First-principles data

formula  space group  system  theory  remark  formation enthalpy [eV]
NbRhP  Pnma  neutral P vacancy defect, 24-atom cell, from the pure elements  PBEsol  -  3.3
PdSbF6  Fm-3m  neutral Sb vacancy defect, 32-atom cell, from the pure elements  r2SCAN+SOC  -  6.8
ordered Sn0.5GeSi1.5N4  R-3m  neutral N vacancy defect (next to 1 Ge and 3 Si), 28-atom cell, from the pure elements  MS1  doubtful: it includes the strain energy of another functional's geometry  3.7
Ti4Nb3  P2_1/m  neutral Nb vacancy defect (site 2 of 3), 28-atom cell, Nb-rich  vdW-DF3-opt1  doubtful: it includes the strain energy of another functional's geometry  2.2
Nb3MoCo8  Cm  neutral Co vacancy defect (site 2 of 6), 36-atom cell, from the pure elements  r2SCAN  doubtful: it includes the strain energy of another functional's geometry  1.6
Ca2Zn2As3  P-1  neutral Ca vacancy defect (6-fold site), 28-atom cell, from the pure elements  r2SCAN+D3(BJ)-ATM  -  4.0
Mg3Sn5O8  Pm  neutral Sn vacancy defect (site 5 of 5), 32-atom cell, from the pure elements  PBEsol+D3(BJ)  doubtful: it includes the strain energy of another functional's geometry  2.6
Mg2Pb5S7  C2/m  neutral S interstitial, 42-atom cell, from the pure elements  PET-OMat-S (machine-learned potential)  -  1.5
Cu5Si2S7  C2  neutral S interstitial, 28-atom cell, from the pure elements  LDA  doubtful: it includes the strain energy of another functional's geometry  1.4
MgMn2Cl6  C2/m  neutral Cu interstitial, 36-atom cell, from the pure elements  BEEF-vdW  not the ground state; doubtful: it includes the strain energy of another functional's geometry  2.4
SnSi8C  P1  neutral Sn interstitial, 30-atom cell, from the pure elements  PET-MAD-S 1.6 (machine-learned potential)  -  2.6
ScNbRuRh  F-43m  neutral Ru vacancy, 32-atom cell, from the pure elements  LDA  doubtful: it includes the strain energy of another functional's geometry  1.7